Calculated properties

rev-vdW-DF2 predicts that the reaction CH3NC(CH3)NC* + O* → CH2NC(CH3)NC* + OH* on Ru(10-15) (remark: not checked against measurements) has a reaction energy E_rxn, non-interacting separate adsorbates of -0.01 eV.
RPBE//rev-vdW-DF2 gives the reaction CH3OH* + F* → CH3O* + HF* on Mo(110) precovered with 7.1 F per nm² (periodic surface cell of 1.12 square nanometres) (remark: not checked against measurements; the layer rearranges into a higher form than its reference, and a lower one may exist; an adsorbed state may be short-lived) a reaction energy E_rxn, non-interacting separate adsorbates of 0.08 eV.